Simulation summary

Calculations on Li(100)/HoRh(110), lattice match 2 with r2SCAN+rVV10 yield a work of interfacial separation of 1.55 J/m², a minimum interfacial distance of 2.53 Å and a work function of Li minus that of HoRh of -0.704 eV. With r2SCAN+rVV10, we obtain for P6/mmm ScB2(10-11) on P63/mmc MoTe2(0001) (remark: this method failed a lab check: work of separation) a work of interfacial separation of 0.713 J/m². With r2SCAN+rVV10, we obtain for cubic ZnS(100)/Bi2MoO6(100) a work of interfacial separation of 1.14 J/m², a minimum interfacial distance of 1.95 Å and an interface dipole barrier of 1.19 eV. With r2SCAN+rVV10, we obtain for KDyS2(10-11)/hexagonal MoTe2(0001), lattice match 2 a work of interfacial separation of 0.236 J/m², a minimum interfacial distance of 3.34 Å and an interface dipole barrier of -0.818 eV.